Q: What does MS-PBEl give for Be4Si4SbNAs6 (P1)?
A: The median energy of optical transitions is 4.545 eV.

Task: estimate the OFR2 result for MnCo2Pb (Fm-3m, cubic).
Answer: magnetization M 1.30 μB/atom

Task: estimate the PBEsol+D3(BJ) result for the (11-20) face of KIBr2 (R-3m, rhombohedral) (7.9 Å thick layer).
Answer: electron affinity χ 3.92 eV

Task: estimate the HSE06 result for a (10-11)-oriented film of Ni2AuIn4 (about 7 Å thick, orientation given in the ordered crystal's axes, with silver in place of the outermost indium).
Answer: average DOS within approximately ±0.2 eV of the Fermi level 0.395 states/eV per atom

Q: What does HSE06 give for SrSn2Te3 (P-3m1, trigonal)?
A: The lattice parameter a is 4.582 Å, the lattice parameter c is 11.30 Å, the calculated density is 5.720 g cm⁻³, the nearest-neighbor distance averaged over all atoms is 3.228 Å and the minimum distance between any two atoms is 3.203 Å.

Task: estimate the HSE06 result for Ti2Ru6B (Fm-3m, cubic).
Answer: calculated bandgap 0.00 eV

Q: What does r2SCAN give for TiCu4 (I4/m)?
A: The mean atomic volume is 12.3 Å³/atom.

Task: estimate the BEEF-vdW result for Sc_Ru in CsCl-type TiRu (doped with 12.5% scandium).
Answer: average DOS within approximately ±0.4 eV of the Fermi level 0.656 states/eV per atom

Task: estimate the HSE06 result for a neutral Cu interstitial in In5GaP2Sb4 (Cm) (24-atom cell, from the pure elements) (remark: doubtful: it includes the strain energy of another functional's geometry).
Answer: formation energy E_f 1.37 eV

Task: estimate the vdW-DF-C09 result for neutral v_Al (site 3 of 4) in NbMoCoAl9 (P312, trigonal) (periodic cell with 36 atoms).
Answer: average DOS within approximately ±0.4 eV of the Fermi level 0.622 states/eV per atom, spin polarization near the Fermi level -2.38 %, total spin moment per cell 1.253 μB and maximum atom-resolved spin moment 0.527 μB

Task: estimate the PBEsol result for SrCu2Al3 (P6/mmm, hexagonal).
Answer: mean atomic volume 17.7 Å³/atom

Task: estimate the r2SCAN result for ScPtZn (P-62m, hexagonal).
Answer: ΔHf -0.99 eV atom⁻¹

Q: What does HSE06 give for Li2EuGeS4 (I-42m) (remark: doubtful: it includes the strain energy of another functional's geometry)?
A: The ΔHf is -1.36 eV atom⁻¹.

Task: estimate the r2SCAN result for Sn_In (site 1 of 5) in ordered In0.625Ga0.375P (P1, triclinic) (site fraction 1/10).
Answer: lattice parameter a 4.094 Å, b 7.003 Å, lattice parameter c 14.07 Å, average distance from the dopant site to its 4 nearest neighbors 2.549 Å and ΔV_atom/V_atom 0.625 %

Task: estimate the PBEsol result for neutral Ca_i in CaLa6Te8 (I4/mmm, tetragonal) (periodic cell with 30 atoms).
Answer: average DOS within approximately ±0.4 eV of the Fermi level 0.530 states/eV per atom

Q: What does HSEsol+SOC give for the (110) face of Ag2In3Sn2 (C2/m, monoclinic) (8.4 Å thick layer)?
A: The calculated bandgap is 0.00 eV.

Task: estimate the optB88-vdW result for Ca2RhN2 (I4/mmm, tetragonal).
Answer: bulk modulus B 90 GPa

Q: What does r2SCAN give for Y_Pd in Pd2In3 (P-3m1, trigonal) (doped with 16.7% yttrium)?
A: The lattice parameter a is 4.699 Å, the lattice parameter c is 5.672 Å, the average distance from the dopant site to its 11 nearest neighbors is 3.059 Å and the ΔV_atom/V_atom is 8.709 %.

Q: What does PBEsol give for TiFe2Co5 (I4/mmm, tetragonal)?
A: The ΔHf is -0.10 eV atom⁻¹.

Q: What does HSE12s give for Hf_Ba (site 1 of 2) in Ba3CaRu2O9 (P-3m1, trigonal) (site fraction 1/6)?
A: The average DOS within approximately ±0.4 eV of the Fermi level is 0.260 states/eV per atom.

Q: What does PET-OMat-S (machine-learned potential) give for Pt3Ni4 (R3m, rhombohedral)?
A: The bulk modulus B is 215 GPa.

Task: estimate the HSE06 result for Hf6NiSe2 (P31m, trigonal).
Answer: average DOS within approximately ±0.4 eV of the Fermi level 0.454 states/eV per atom

Q: What does PET-OMat-S (machine-learned potential) give for As substituting for Sb (next to 4 Ga and 2 Sb) in In2Ga3Sb5 (F222) (1 in 15)?
A: The substitution energy is 0.08 eV.

Task: estimate the WC result for neutral v_Zr in C15 ZrMo2 (periodic cell with 24 atoms).
Answer: average DOS within approximately ±0.4 eV of the Fermi level 0.872 states/eV per atom

Q: What does OFR2 give for Li2Ba2ThS5 (C2/m) (remark: doubtful: it includes the strain energy of another functional's geometry)?
A: The ΔHf is -2.03 eV atom⁻¹.

Task: estimate the PBEsol result for Co_Ni in RhNi2Zn3 (P4/mmm, tetragonal) (site fraction 1/8).
Answer: average DOS within approximately ±0.4 eV of the Fermi level 0.479 states/eV per atom

Task: estimate the r2SCAN result for Ta2VRh3Ni6 (C2/m).
Answer: average distance d_avg from V to the 12 nearest atoms 2.592 Å and average distance d_avg from Ta to the 12 nearest atoms 2.616 Å

Task: estimate the PBEsol result for neutral Zn_La (14-fold site) in ordered Mg0.75Zn0.25La (P4/mmm, tetragonal) (32 atoms per supercell, pure elements as reference).
Answer: formation energy E_f 0.76 eV

Q: What does PBEsol give for Pb_Sn (11-fold site) in SrSn4 (C2/c, monoclinic) (site fraction 1/24)?
A: The average DOS within approximately ±0.4 eV of the Fermi level is 0.468 states/eV per atom.

Task: estimate the HISS result for the (100) face of CuIn (I4/m, tetragonal) (9.4 Å thick layer) (remark: doubtful: it includes the strain energy of another functional's geometry).
Answer: E_surf 0.87 J m-2

Q: What does PBEsol give for neutral v_Pb (next to 2 Se and 4 Te) in Pb3Sn3SeTe5 (P2/m, monoclinic) (periodic cell with 24 atoms)?
A: The calculated ε(lowest unoccupied) − ε(highest occupied) is 0.000 eV.

Task: estimate the AM05 result for Hf substituting for Ta in TaW7 (Pm-3) (1 in 8) (remark: doubtful).
Answer: average DOS within approximately ±0.4 eV of the Fermi level 0.524 states/eV per atom